r²SCAN predicts that a dilute C solute in AlTi3N4 (Pm-3m) has a heat of solution of carbon on the nitrogen sublattice of -1.28 eV, a ΔH_sol(C on N site) at saturation of -0.08 eV and a misfit volume of substitutional carbon on the nitrogen sublattice of 1.4 Å³.